First-principles data

At the r²SCAN level, copper vanadium selenide [P4̄3m] shows an energy of formation of -0.58 eV per atom.
At the GGA-PBE level, Li₃Rh₅Ir₄ [Imm2] shows an energy of formation of -0.17 eV per atom.